Calculated properties

At the DFT-r2SCAN level, PbBiTe₂ (space group R3̄m, No. 166) shows a calculated energy band gap of 0.00 eV.
According to DFT-r2SCAN, BiSn₄PTe₄ (space group I4, No. 79) has a mass per unit volume of 6.50 g/cm^3 and an atomization energy per atom of 2.96 eV per atom.